Calculated properties

- InGaZnO4 in the amorphous state, O atom (bonded to 2 Ga and 1 Zn; 1.77 Å from the defect) at interstitial H (charge -1; as a hydroxyl; nearest metals Ga at 2.5 Å, Ga at 2.7 Å, In at 2.8 Å, Ga at 3.2 Å and Zn at 3.2 Å): HSE06 on r2SCAN geometries (remark: such values missed their lab check; a learned potential made the glass; it may ionize in a larger cell; metals trap two of the electrons, and in HSE06 such forms are almost never as stable as charge +1; includes a lasting rearrangement of the glass) oxygen-17 quadrupolar coupling C_Q 3.28 MHz